First-principles data

* AlF3, primary F recoil, 176-atom α-AlF3 supercell at 0 K, 2-fold Al-coordinated recoil atom, direction ≈ [11-20] + 3°, 39° to the nearest bond, b = 0.2 Å for the F atom 4.8 Å ahead, one trajectory, T_recoil = 22.6 eV: PBEsol on r²SCAN geometries (remark: not checked against measurements) potential energy over the perfect crystal's (at the trajectory's highest frame) 17.07 eV